orthorhombic Au4Cs2KRbSe4 [Imm2] by DFT (r2SCAN) (remark: without LO-TO splitting) → ω_max(Γ) 230 cm⁻¹